{"compound": "LuAl3(10-10) surface", "space_group": "P6_3/mmc, No. 194", "system": "film thickness 10.5 Å", "method": "PBEsol", "nearest-neighbor distance averaged over all atoms [Å]": 2.817, "z_max − z_min of the slab's atomic positions [Å]": 8.543, "minimum nearest-neighbour distance [Å]": 2.756}
{"compound": "Ga3AlAs4", "space_group": "Cm", "system": "(010) surface, 10.2 Å film", "method": "PBE", "nearest-neighbor distance averaged over all atoms [Å]": 2.469, "z_max − z_min of the slab's atomic positions [Å]": 8.548, "minimum nearest-neighbour distance [Å]": 2.430}
{"compound": "CuZn", "system": "(110) film, ca. 8 Å thick, outermost copper exchanged for nickel", "method": "PBE", "nearest-neighbor distance averaged over all atoms [Å]": 2.520, "z_max − z_min of the atomic positions [Å]": 6.528, "first-neighbor distance from a substitutional site to the film's host atoms [Å]": 2.458}
{"compound": "ZrSnSe2Te2", "space_group": "P2/m, No. 10", "system": "sheet, 1 monolayer", "method": "PBE+D3(BJ)", "nearest-neighbor distance averaged over all atoms [Å]": 2.791, "z_max − z_min of the atomic positions [Å]": 3.733, "a [Å]": 3.801, "b lattice parameter [Å]": 6.988}
{"compound": "fcc Sr(0 0 1) surface", "system": "film thickness 9.0 Å", "method": "PBE", "nearest-neighbor distance averaged over all atoms [Å]": 4.227, "z_max − z_min of the slab's atomic positions [Å]": 5.939, "minimum nearest-neighbour distance [Å]": 4.227}
{"compound": "zinc-blende HgTe(1 1 0) surface", "system": "film thickness 7.1 Å", "method": "PBE", "nearest-neighbor distance averaged over all atoms [Å]": 2.828, "z_max − z_min of the slab's atomic positions [Å]": 5.060, "minimum nearest-neighbour distance [Å]": 2.817}
{"compound": "WMoN2", "space_group": "P3m1", "system": "(11-20) surface, 4.4 Å film", "method": "PBEsol", "nearest-neighbor distance averaged over all atoms [Å]": 1.956, "z_max − z_min of the slab's atomic positions [Å]": 3.165, "minimum nearest-neighbour distance [Å]": 1.917}
{"compound": "gray antimony (Sb)", "system": "(10-11) surface plane, film thickness 10.8 Å", "method": "PBE", "nearest-neighbor distance averaged over all atoms [Å]": 2.966, "z_max − z_min of the slab's atomic positions [Å]": 8.960, "minimum nearest-neighbour distance [Å]": 2.960}
{"compound": "GaAl4P5(1 0 0) surface", "space_group": "Imm2, No. 44", "system": "film thickness 5.8 Å", "method": "PBEsol", "nearest-neighbor distance averaged over all atoms [Å]": 2.340, "z_max − z_min of the slab's atomic positions [Å]": 4.272, "minimum nearest-neighbour distance [Å]": 2.317}
{"compound": "YScInN3(1 1 0) surface", "space_group": "I4mm, No. 107", "system": "film thickness 4.7 Å", "method": "PBE", "nearest-neighbor distance averaged over all atoms [Å]": 2.223, "z_max − z_min of the slab's atomic positions [Å]": 2.438, "minimum nearest-neighbour distance [Å]": 2.095}
{"compound": "RuNiGe2(1 1 0) surface", "space_group": "P4/mmm, No. 123", "system": "film thickness 4.3 Å", "method": "PBEsol", "nearest-neighbor distance averaged over all atoms [Å]": 2.497, "z_max − z_min of the slab's atomic positions [Å]": 2.299, "minimum nearest-neighbour distance [Å]": 2.473}
{"compound": "RuPb2", "space_group": "P42/mnm", "system": "(100) surface, 16.8 Å film", "method": "PBEsol", "nearest-neighbor distance averaged over all atoms [Å]": 2.660, "z_max − z_min of the slab's atomic positions [Å]": 15.00, "minimum nearest-neighbour distance [Å]": 2.586}
{"compound": "CrGeTe2(1 0 0) surface", "space_group": "Pnnm, No. 58", "system": "film thickness 13.6 Å", "method": "PBE", "nearest-neighbor distance averaged over all atoms [Å]": 2.808, "z_max − z_min of the slab's atomic positions [Å]": 12.97, "minimum nearest-neighbour distance [Å]": 2.724}
{"compound": "ScAl3N4(0 1 0) surface", "space_group": "Cm, No. 8", "system": "film thickness 8.0 Å", "method": "PBEsol", "nearest-neighbor distance averaged over all atoms [Å]": 1.870, "z_max − z_min of the slab's atomic positions [Å]": 6.808, "minimum nearest-neighbour distance [Å]": 1.795}
{"compound": "VSnS3Se", "space_group": "P2_1/m, No. 11", "system": "sheet, N = 2 layers", "method": "PBE+D3(BJ)", "nearest-neighbor distance averaged over all atoms [Å]": 2.420, "z_max − z_min of the atomic positions [Å]": 8.756, "average layer spacing d_avg [Å]": 5.556}
{"compound": "CaAlAs(11-20) surface", "space_group": "P3m1, No. 156", "system": "film thickness 9.9 Å", "method": "PBEsol", "nearest-neighbor distance averaged over all atoms [Å]": 2.658, "z_max − z_min of the slab's atomic positions [Å]": 8.155, "minimum nearest-neighbour distance [Å]": 2.489}
{"compound": "SnSi4C3Ge2(1 0 0) surface", "space_group": "I-4m2, No. 119", "system": "film thickness 3.5 Å", "method": "PBEsol", "nearest-neighbor distance averaged over all atoms [Å]": 1.947, "z_max − z_min of the slab's atomic positions [Å]": 7.006, "minimum nearest-neighbour distance [Å]": 1.777}
{"compound": "CdHgTe2(11-20) surface", "space_group": "R3m, No. 160", "system": "film thickness 7.0 Å", "method": "r2SCAN", "nearest-neighbor distance averaged over all atoms [Å]": 2.793, "z_max − z_min of the slab's atomic positions [Å]": 5.056, "minimum nearest-neighbour distance [Å]": 2.775}
{"compound": "InGaSeTe", "space_group": "R3m, No. 160", "system": "sheet, N = 3 layers", "method": "PBE+D3(BJ)", "nearest-neighbor distance averaged over all atoms [Å]": 2.635, "z_max − z_min of the atomic positions [Å]": 21.77, "average layer spacing d_avg [Å]": 8.274}
{"compound": "stishovite (SiO2)", "space_group": "P4_2/mnm, No. 136", "system": "(0 0 1) surface plane, film thickness 6.7 Å", "method": "PBEsol", "nearest-neighbor distance averaged over all atoms [Å]": 1.715, "z_max − z_min of the slab's atomic positions [Å]": 5.635, "minimum nearest-neighbour distance [Å]": 1.669}
{"compound": "Hf3TiSe8", "space_group": "C2/m, No. 12", "method": "PBE+D3(BJ)", "remark": "doubtful: the cell's symmetry or starting geometry may have kept it from a lower structure", "nearest-neighbor distance averaged over all atoms [Å]": 2.616}
{"compound": "WMo2", "space_group": "Fmmm", "system": "(010) surface, 8.9 Å film", "method": "r2SCAN", "nearest-neighbor distance averaged over all atoms [Å]": 2.670, "z_max − z_min of the slab's atomic positions [Å]": 6.566, "minimum nearest-neighbour distance [Å]": 2.666}
{"compound": "LiAu3(1 1 1) surface", "space_group": "Pm-3m, No. 221", "system": "film thickness 6.9 Å", "method": "PBEsol", "nearest-neighbor distance averaged over all atoms [Å]": 2.793, "z_max − z_min of the slab's atomic positions [Å]": 5.016, "minimum nearest-neighbour distance [Å]": 2.768}
{"compound": "C40 WSi2(0001) surface", "system": "film thickness 13.3 Å", "method": "PBE", "nearest-neighbor distance averaged over all atoms [Å]": 2.512, "z_max − z_min of the slab's atomic positions [Å]": 11.21, "minimum nearest-neighbour distance [Å]": 2.436}